Calculated properties

formula & case & functional & remark & result \\
\hline
reaction Al(N(CH3)2)(dmap)* → Al(dmap)* + N(CH3)2* on Al-terminated Ni2Al3(10-11) & dmap: 1-dimethylamino-2-propoxide & optB88-vdW//rev-vdW-DF2 & this method puts whole depositions too far uphill & energy of reaction with all species adsorbed separately 0.10 eV \\
clean (100) facet of the cubic polymorph of TaN (distorted structure) & Si atom (bonded to 2 H and 2 I, and to N of the surface) of intact adsorbed SiH2I2, coverage 0.65 per nm² & PBEsol ΔSCF on r2SCAN+rVV10 geometries & not checked against measurements; the thin slab distorts; the surface is metastable, as it has a lower form; the slab is probably too thin, so it may be 0.4 eV off; at best metastable, as a reacted form is lower & vacuum-referenced Si 2p3/2 binding-energy shift (work function of the adsorbate-free surface added) vs. gas-phase SiH$_{2}$I$_{2}$ (Si bonded to 2 H and 2 I) -2.81 eV \\